Q: What does PBEsol give for lead on the gallium site (Pb_{Ga}) in GaFe3 (Pm-3n) (1 out of 8) (remark: doubtful)?
A: The net μ_spin per cell is 51.67 Bohr magnetons.

Task: estimate the r2SCAN result for Br substituting for S in UOS (P4/nmm) (1 in 8).
Answer: net μ_spin per cell 16.94 Bohr magnetons and maximum spin magnetic moment on a single atom 2.127 Bohr magnetons

Task: estimate the PBEsol result for Sn substituting for P in BaFe2P2O8 (R-3) (12.5% Sn).
Answer: net μ_spin per cell 33 Bohr magnetons and maximum spin magnetic moment on a single atom 3.535 Bohr magnetons

Q: What does LDA give for tin on the aluminum site (Sn_{Al}) in C4A3 (Ca4Al6O13) (I-43m) (1 out of 12) (remark: doubtful: the moment doesn't fit the electron count, so bands are partly filled on this k-mesh)?
A: The net μ_spin per cell is 0.750 Bohr magnetons and the maximum spin magnetic moment on a single atom is 0.427 Bohr magnetons.

Q: What does PBEsol give for zirconium on the hafnium site (Zr_{Hf}) in CoRuHfSc (P4mm) (1 out of 8) (remark: doubtful)?
A: The net μ_spin per cell is 0.000 Bohr magnetons.

Q: What does r2SCAN give for a neutral As vacancy (site 4 of 6) in B8PAs6Sb (Cm) (32-atom cell)?
A: The net μ_spin per cell is 1 Bohr magnetons and the maximum spin magnetic moment on a single atom is 0.235 Bohr magnetons.

Task: estimate the LDA result for a neutral vacancy on the phosphorus sublattice (V_{P}) (site 4 of 4) in In6P4AsSb (C2) (36 atoms per supercell) (remark: doubtful).
Answer: net μ_spin per cell 0.079 Bohr magnetons and maximum spin magnetic moment on a single atom 0.006 Bohr magnetons

Task: estimate the PBEsol result for platinum on the nickel site (Pt_{Ni}) in NiPd7 (Fm-3m) (1 out of 4) (remark: doubtful).
Answer: net μ_spin per cell 9.671 Bohr magnetons